First-principles data

hexagonal Sn2NiY6 (space group P-62m, No. 189)
functional: DFT-HSE06
N(E) within ~0.4 eV of EF: 0.970 states/eV per atom

orthorhombic tungsten digermanide (space group Fmmm, No. 69)
functional: DFT-HSE06
N(E) within ~0.4 eV of EF: 0.154 states/eV per atom